crystal & space group & case & functional & remark & mean atomic volume [A^3/atom] \\
\hline
Ta-V-Sn compound TaVSn & Imma & - & N12 & - & 17.1 \\
B1 Ga1 P2 & P-4m2 & +0.5% uniaxial strain along [001] & optPBE-vdW & - & 16.1 \\
Cd3Zn2S4Se & R3m & -1% uniaxial strain along [11-20] & r2SCAN meta-GGA & - & 23.5 \\
ZrSnPt3Se10 & P3m1 & at 1.5 GPa & r2SCAN+D3(BJ) & - & 21.9 \\
MgCd2ZnTe4 (magnesium cadmium zinc telluride) & Pmm2 & - & PET-MAD-S 1.6 (machine-learned potential) & - & 33.0 \\
Cr-Mn-Ni compound CrMn2Ni & Fm-3m & - & OFR2 & doubtful & 11.8 \\
Ga2 N1 P1 & R3m & -1.5% biaxial strain in the (0001) plane & HSE06 hybrid DFT & - & 15.3 \\
C1 N3 Ta1 Zr3 & Pmm2 & - & HSE03 & - & 11.7 \\